Crystal  Method  Remark  Dens. [g/cm^3]
amorphous Fe–Ni–P (73 at.% Fe, 14 at.% Ni and 13 at.% P)  r²SCAN  a learned potential made the glass  7.46